WC predicts that ordered BeGeP1.5Sb0.5 (C2) has a hole mass (harmonic mean over directions) of 0.193 m_e.

PBEsol predicts that FeB-type MnB (Pnma) (-0.75% biaxial strain in the (010) plane) has a magnetic moment of 0.85 μB per atom. Measurements on unstrained MnB (Pnma) find a saturation moment per atom of 0.96 μB (extrapolated to 0 K).